Calculated properties

| formula | space group | case | theory | work function [eV] |
|---|---|---|---|---|
| LiMgPtSb | F-43m | (110) surface, 6.9 Å film | DFT-r2SCAN | 2.4 |